Simulation summary

[PET-MAD scaled to r²SCAN, in a cluster expansion on structures that the potential relaxed and DFT didn't] WMg2Ca2Sb2O12 in C2/m, pair: Ca Mg (remark: or higher): order–disorder temperature TOD from a cluster expansion fitted to ML-potential energies and scaled to DFT = 4000 K, DFT-scaled temperature for complete loss of chemical long-range order from an MLIP cluster expansion (CE) = 4000 K
[PET-MAD scaled to r²SCAN, in a cluster expansion on structures that the potential relaxed and DFT didn't] MgBCH in Pmn2_1, pair: B C (remark: or higher): order–disorder temperature TOD from a cluster expansion fitted to ML-potential energies and scaled to DFT = 4000 K, DFT-scaled temperature for complete loss of chemical long-range order from an MLIP cluster expansion (CE) = 4000 K
[PET-MAD scaled to r²SCAN, in a cluster expansion on structures that the potential relaxed and DFT didn't] Y5RuGa in P-1, pair: Ga Ru: order–disorder temperature TOD from a cluster expansion fitted to ML-potential energies and scaled to DFT = 526 K, DFT-scaled temperature for complete loss of chemical long-range order from an MLIP cluster expansion (CE) = 571 K, antisite concentration at 1000 K from a DFT-scaled cluster expansion of a machine-learned potential = 49.9 %, ordering energy from an MLIP-based cluster expansion, scaled to DFT = 15 meV per atom